Simulation summary

ωB97M-V/SMD//B3LYP-D4 with no outer waters gives the uncharged aqueous species [NbCl5(H2O)] (octahedral coordination, spin singlet) a q_IAO(Nb) of 1.28 e, an average IAO charge per Cl ligand of -0.30 e, an IAO charge on the water ligand of 0.23 e and a charge of the most positive hydrogen atom in the intrinsic atomic orbital basis of 0.456 e. RPBE on r2SCAN+rVV10 geometries predicts that single Cu atom on free-standing ML h-BN with an B-rich 5-7 tilt grain boundary (B-B bonds, misorientation 21.8°) (remark: the same calculation in r2SCAN+rVV10 missed its lab check) has a maximum binding energy over all sites, relative to the free atom (positive = bound) of 0.66 eV, a relative energy of the permeation transition state (reference: isolated atom) of 2.62 eV, a ΔE_min (ref. adatom on pristine sheet) of -0.78 eV and an E_TS for penetration vs. adatom on the pristine sheet of 2.51 eV. RPBE//r2SCAN+rVV10 predicts that the removal of one surface atom as SiF4(g) on α-cristobalite SiO2(101) with 4.9 F per nm², after adsorbing 4.9 HF per nm² (1.63 nm² cell) (remark: not checked against measurements; a rebuilt layer, which a real surface needn't reach; an upper bound) has an energy of removal at the most favourable site found, using surface ligands where any are needed of 1.10 eV. HSE06 hybrid DFT predicts that the point defect Sn(Si) in C40 moly disilicide (remark: this method missed its lab check) has an only stable charge state of 0.00 e. ωB97X-D3(BJ) predicts that gaseous InCl(NMe3)⁻ (doublet, anion of: chloro(trimethylamine)indium) has a zero-point vibrational energy (ZPVE) of 3.343 eV. r2SCAN+rVV10 gives the band of the rock of CH3 bonded to Si (the higher in wavenumber of 2 such; 3 modes per cell) at the reacting site after the step O-H* + SiMe2(NMe2)2 → O-SiMe2(NMe2)* + HNMe2 on hydroxylated m-HfO2(-111) surface (OH coverage: 2.3 nm⁻² terminal, 2.3 nm⁻² bridging) (1.3 nm² per periodic cell) (remark: such values missed their lab check in r2SCAN+rVV10; the product may have lower forms) a lowest harmonic normal-mode frequency within the band of 785 1/cm, a harmonic vibrational frequency of the band's highest mode of 836 1/cm, an ω_harm for an E-field along the surface normal of 796 1/cm and a harmonic vibrational wavenumber for polarisation in the surface plane of 820 1/cm. rev-vdW-DF2 predicts that CH2CHC(O)CHCHCCH adsorbed on Mo(110) has a ZPE change on adsorption of -0.05 eV, a net atoms-in-molecules (AIM) charge of the adsorbate of -2.58 e, an adsorbate-induced work function change, one adsorbate per 1.12 nm² of -0.61 eV and a wavenumber of the stiffest harmonic adsorbate mode of 3082 1/cm. LAK on r2SCAN geometries predicts that an O atom (neighbours Zn at 2.01 Å (which has 4 O), Zn at 2.10 Å (4 O), In at 2.13 Å (4 O), In at 2.28 Å (6 O); 2.85 Å from the defect) at an O vacancy (charge 0; the missing O was bonded to 1 In, 1 Ga and 2 Zn; nearest metals Ga at 1.6 Å, Zn at 1.8 Å, In at 2.2 Å, Zn at 2.6 Å and Ga at 3.5 Å) in low-density amorphous structure of InGaZnO4 at 5.53 grams per cubic centimetre (remark: such values missed their lab check; a learned potential made the glass) has a ¹⁷O quadrupolar coupling constant C_Q of 2.10 MHz and an EFG asymmetry parameter η of 0.51. r2SCAN meta-GGA gives wurtzite ZnO:Ga with 8.33% cation-site substitution and 4.17% of cation sites vacant for charge compensation (σ = 0, monodomain, single SQS configuration, Zn42Ga4O48) (remark: not checked against measurements) a C11 of 191 GPa, a C12 of 113 GPa, a C13 of 98 GPa, a C33 of 196 GPa and a C44 of 37 GPa. PBE0-D3(BJ)//ωB97X-D3(BJ) gives the gas-phase dissociative electron attachment e⁻ + CH3 → CH2⁻ + H (remark: not checked against measurements) a thermochemical threshold at 0 K of 4.08 eV. r2SCAN meta-GGA gives an O atom (bonded to 3 Ga; 2.67 Å from the defect) at interstitial H (charge -1; as H on metal; nearest metals Ga at 1.6 Å, Ga at 2.4 Å, Ga at 2.9 Å, Ga at 3.0 Å and Zn at 3.1 Å) in amorphous gallium zinc oxide with an atomic Ga:Zn ratio of 5:1 (remark: not checked against measurements; a learned potential made the glass; usually not the lowest form at this charge; without the cell's charged background, about 0.2 eV higher per unit of positive charge; with the core hole its sign may differ) an initial-state ΔBE(O 1s) vs. the O mean in the defect-free film of -0.45 eV and an initial-state chemical shift of the O 1s XPS binding energy from the same atom's defect-free value of -0.58 eV. optB88-vdW//rev-vdW-DF2 predicts that dissociation of adsorbed N2 into 2 adsorbed N atoms on Rh(111) at a Cl precoverage of 7.0 nm⁻² (slab cell with a surface area of 1.01 nm²) (remark: not checked against measurements) has a ΔE_rxn (species adsorbed separately) of 1.27 eV. r2SCAN with spin–orbit coupling + Boltzmann transport with a constant relaxation time predicts that Y3Os8B6 (Fmmm) (r2SCAN structure, axes a < b < c) (remark: the same calculation in r2SCAN missed its lab check on Hall coefficients for a constant mean free path) has a 295 K ordinary Hall coeff. (low field, B along a, − for electrons, + for holes) of 5.71 ×10⁻¹⁰ m³/C, an ordinary Hall coefficient for B ∥ b and ω_cτ ≪ 1 at 295 K (R_H < 0 for electrons) of 7.65 ×10⁻¹⁰ m³/C, an ordinary Hall coefficient R_0 in the low-field limit (T = 295 K, H ∥ c, negative for electrons) of -3.44 ×10⁻¹⁰ m³/C and a 295 K ordinary Hall coeff. (low field, avg. over directions, − for electrons, + for holes) of 3.31 ×10⁻¹⁰ m³/C. r2SCAN ΔSCF on r2SCAN+rVV10 geometries predicts that a C atom (bonded to 3 H and C) of intact adsorbed EtOH on Ru(0001), with a quarter layer of O in hcp hollows (2×2) (coverage 0.99 per nm²) (remark: not checked against measurements; the hole is probably overscreened in this small cell) has a core-level C 1s binding-energy shift (relative to C bonded to 3 H and C in gaseous EtOH, after adding the adsorbate-free surface's work function) of -0.48 eV and a final-state (screening) part of the C 1s shift (relative to C bonded to 3 H and C in gaseous EtOH, after adding the adsorbate-free surface's work function) of -1.82 eV. transition-state theory on r2SCAN+rVV10 gives the reaction O-H* + MoO2Cl2 → O-MoO2Cl* + HCl at a full inhibitor layer of chlorotrimethylsilane (bound by SiMe3Cl + H* → SiC3H9* + HCl; 2.7 per nm²), less one molecule per cell, on OH-terminated amorphous Al2O3 (7.2 OH nm⁻²) (surface cell area 1.11 nm², p = 10 Pa) (remark: not checked against measurements; one patch of a glass that a learned potential made; the slab has a lower form; with estimated vibrations) a log10(r_net / s⁻¹) per site at 250 °C, competing reactions neglected of 0.3, a log10(r_net / s⁻¹) per site at 400 °C, competing reactions neglected of 0.1 and a log10(r_net / s⁻¹) per site at 550 °C, competing reactions neglected of -0.1. r2SCAN+rVV10 predicts that the etch step (*Si)SiF3 + HCl(g) → *SiH + SiClF3(g) (HCl breaking the last Si-Si back bond; once the site has reacted with 2 F2) on Si(111) with a single fluorine atom chemisorbed on each first-layer silicon atom (A_cell = 1.15 nm²) (remark: not checked against measurements; an adsorbed atom starts beneath the surface; may include the relief of strain in an etched pit; other bonds change too; the product probably lies well above its usual form) has an E_rxn (non-interacting products minus non-interacting reactants) of -0.63 eV. HSE06 hybrid DFT predicts that Cl(i) diffusion in 4H-carborundum (path: the lowest for long-range travel within one plane, charge +1) (remark: not checked against measurements) has a lowest principal value of the elastic dipole difference, saddle point minus orientation-averaged ground state (positive = expansive) of -20.8 eV, a ΔP_2 (ΔP_1 ≤ ΔP_2 ≤ ΔP_3), principal values of the saddle-point elastic dipole minus the orientation-averaged ground-state dipole, positive = expansive of 4.1 eV and a largest principal value of the saddle-point elastic dipole tensor relative to the orientationally averaged ground-state dipole tensor (positive for lattice expansion) of 25.6 eV. HISS gives a Si dangling bond (backed by three Si, a centre of the Pb family) near the interface of SiO2 on Si(111) (0.8 Å into the Si from interface 2) (remark: one site in one model; the same calculation in HSE06 failed its lab check) a U_eff (q = 0) of 1.11 eV. r2SCAN meta-GGA gives Te-doped Si3Ge (P-4m2, 6.25% of Ge sites substituted, 7.5×10²⁰ cm⁻³) (periodically doped ordered alloy, neutral impurities, r2SCAN cell parameters from before doping, excluding SOC) (remark: the same calculation in HSE06 missed its lab check; the sampled k-points may miss some valleys) an electron effective mass from the plasma frequency (undoped host in jellium, same n) of 0.462 m0 and a bare plasma frequency ω_p of the dopant-free host with equally many electrons in jellium of 2.12 eV. rev-vdW-DF2 gives one Hf atom filling a single Cu vacancy 1.0 Å beneath the Al-terminated (001) facet of CuAl2 (θ) (remark: a whole plane shifted sideways, so it may depend on the slab's size) a h_Hf above the clean-surface top atomic plane of -0.56 Å, an off-site displacement of Hf of 0.79 Å, a minimum Hf–Al interatomic distance of 2.79 Å, a minimum Hf–Cu interatomic distance of 2.90 Å, an atoms-in-molecules (AIM) charge of hafnium of 0.75 e and a maximal displacement magnitude among host atoms of 1.35 Å. r2SCAN meta-GGA predicts that a Ga atom (neighbours O at 1.85, 1.86 and 1.92 Å; nearest metal Ga at 3.02 Å; 1.77 Å from the defect) with the most spin in its sphere at an O vacancy (charge +1; the missing O was bonded to 2 Ga and 2 Zn; nearest metals Ga at 1.8 Å, Zn at 2.1 Å, Ga at 2.4 Å, Zn at 2.5 Å and Ga at 3.4 Å) in amorphous gallium zinc oxide with an atomic Ga:Zn ratio of 2:1 (remark: not checked against measurements; a learned potential made the glass; this method's Ga and In couplings were 30 to 70% too small in two measured radicals; the isotropic part lacks core polarization; this form is never the stable one in HSE06) has a ⁶⁹Ga isotropic hyperfine coupling constant of 3040 MHz, a smallest-magnitude principal value of the ⁶⁹Ga hyperfine tensor of 2961 MHz, an intermediate-magnitude principal value of the ⁶⁹Ga hyperfine tensor of 2962 MHz and a gallium-69 principal hyperfine parameter A of largest magnitude of 3196 MHz. LAK on r2SCAN geometries gives an O atom (bonded to 3 In and 1 Zn; 3.88 Å from the defect) at interstitial H (charge -1; as a hydroxyl; nearest metals In at 2.4 Å, In at 2.5 Å, Ga at 2.9 Å, Ga at 2.9 Å and In at 3.1 Å) in amorphous In-Ga-Zn oxide (In:Ga:Zn = 4:2:3) (remark: such values missed their lab check; a learned potential made the glass; it may ionize in a larger cell; metals trap two of the electrons, and in HSE06 such forms are almost never as stable as charge +1; includes a lasting rearrangement of the glass) a ¹⁷O quadrupolar coupling constant C_Q of -2.25 MHz. r2SCAN on r2SCAN+rVV10 geometries gives a surface Ru atom (bonded to 6 Al and 4 Ru, and to 2 C and Co of the adsorbate; 0.1 Å above the adsorbate-free surface's top heavy atom) beside reacted dicobalt hexacarbonyl tert-butylacetylene (split into C10H9Co2O4 (on Al and Ru), 2 × CO (on Ru) and H (on Ru)) on clean RuAl(110) (θ = 1.00 nm⁻²) (remark: other products may be lower) an initial-state Bader charge of Ru (no core hole) of -1.11 e and a Bader charge of Ru with the core hole (hole charge included) of -1.10 e. PBEsol with a finer k-mesh on r2SCAN+rVV10 geometries predicts that a shorted capacitor of polar (Pca21) Hf0.5Zr0.5O2 (001) between W(110) electrodes (8 cation planes thick, ordered alloy, bcc W strained to fit the film, single domain, polarization counted from cubic fluorite, with Si in place of all the outermost cations at its top interface, at the top electrode) (remark: the same calculation in r2SCAN+rVV10 missed its lab check; an interface reacted; includes any change in the interface's bonding) has an electron barrier with polarization pointing away from the electrode minus that with it pointing toward the electrode of 0.43 eV. LAK + Landauer transport gives the fluorite-type CoSi2(111)/Cl (11.4 nm⁻²)/CoSi2(111) junction with both leads Si-terminated (layers from bottom to top, close-packed rows in parallel, the two leads related by a twin) (remark: the same calculation in r2SCAN missed its lab check on sharp joins of pure metals; an idealized interface; tunneling, so only an order of magnitude) a resistance-area product of 258 fΩ m², a ⟨R⟩, average electron reflection probability of 99.5 % and an area-normalized Landauer conductance of 0.003851 ×10¹⁵ S/m². r2SCAN meta-GGA predicts that an In atom (neighbours O at 2.07, 2.10, 2.13, 2.15 and 2.38 Å; nearest metal Ga at 3.10 Å) in amorphous phase of In-Ga-Zn-O with 1:1:2 cation stoichiometry (pristine structure from quench run 3) (remark: not checked against measurements; a learned potential made the glass) has an initial-state ΔBE(In 1s) vs. the In mean in the defect-free film of 0.12 eV. r2SCAN meta-GGA gives an O atom (bonded to 4 In; to 3 In without the defect; 2.79 Å from the defect) at an O vacancy (charge 0; the missing O was bonded to 3 In and 1 Ga; nearest metals Ga at 1.8 Å, In at 2.0 Å, In at 2.4 Å, In at 2.5 Å and Ga at 3.5 Å) in amorphous phase of In-Ga-Zn-O with 2:1:2 cation stoichiometry (remark: not checked against measurements; a learned potential made the glass; with the core hole its sign may differ) an initial-state ΔBE(O 1s) vs. the O mean in the defect-free film of -0.41 eV and an initial-state chemical shift of the O 1s XPS binding energy from the same atom's defect-free value of 0.34 eV. harmonic transition-state theory on RPBE//rev-vdW-DF2 gives CH3C(CH)CH3(a) → CH3C(C)CH3(a) + H(a) on the Ni(111) facet a log10 k_fwd (s⁻¹) at 200 °C of 11.4, a log10 k_fwd (s⁻¹) at 300 °C of 11.8, a log10 k_fwd (s⁻¹) at 400 °C of 12.0 and a log10 of the reverse rate constant in s⁻¹ at 300 °C, per site at unit coverages of 6.8. ωB97M-V/SMD//B3LYP-D4 predicts that acid-assisted (H3O⁺) Si–N bond breaking by H2O at Si(OH)2-NH in the Si3N4 model ring Si(OH)2NH(SiH2NH)3 in aqueous medium (plus 3 explicit H2O, etchant conc. 1 M, proceeding associatively) (remark: this method missed its lab check) has an electronic energy ΔE of the prereaction complex referenced to the free reactants of -56.5 kJ/mol, an electronic energy ΔE of the first TS (formation of the silicon-oxygen bond) with the isolated reactants as zero of -43.7 kJ/mol, an electronic energy of the first intermediate (adduct) relative to the separated reactants of -49.4 kJ/mol, an electronic energy of the second saddle point (H transfer) relative to the separated-reactant asymptote of -41.0 kJ/mol, a ΔE_elec of INT2 (adduct) vs. separated reactants of -48.3 kJ/mol and a relative electronic energy of TS3 (Si-N scission, separated reactants set to zero) of -47.0 kJ/mol. detailed balance with unit sticking on RPBE//rev-vdW-DF2 gives a cyclopentadiene molecule adsorbed on the (211) face of iridium (remark: the same calculation in rev-vdW-DF2 missed its lab check on binding energies) a lg(k_des/s⁻¹) at T = 200 °C of -3.4, a lg(k_des/s⁻¹) at T = 300 °C of 0.4 and a lg(k_des/s⁻¹) at T = 400 °C of 3.0. transition-state theory on r2SCAN+rVV10 predicts that the reaction [C5HF6O2]* + HfCp(NMe2)3 → NMe2* + [C5HF6O2]Hf(C5H5)(NMe2)2* (HfCp(NMe2)3 = (cyclopentadienyl)tris(dimethylamido)hafnium) at a full inhibitor layer of hexafluoroacetylacetone (enol) (bound by Hhfac → C5HO2F6* + ½ H2; 2.7 per nm²), less one molecule per cell, on bare Cu(111) (1.48 nm² cell, gas at 10 Pa) (remark: not checked against measurements; the product can fall back, so it assumes a further step that takes 1 s; with estimated vibrations) has a log10(r_net / s⁻¹) per site at 150 °C, competing reactions neglected of -6.8, a log10(r_net / s⁻¹) per site at 250 °C, competing reactions neglected of -8.5 and a log10(r_net / s⁻¹) per site at 350 °C, competing reactions neglected of -9.6. ωB97M-V/SMD//B3LYP-D4 with no outer waters gives aqueous [Ru(OH)3(H2O)3]⁺ (octahedral, triplet) a HOMO eigenvalue of -10.071 eV, a lowest unoccupied molecular orbital (LUMO) energy (state may be diffuse) of -1.355 eV, an implicit solvation energy of -371.8 kJ/mol and an electric dipole moment with respect to the center of mass of 9.40 D.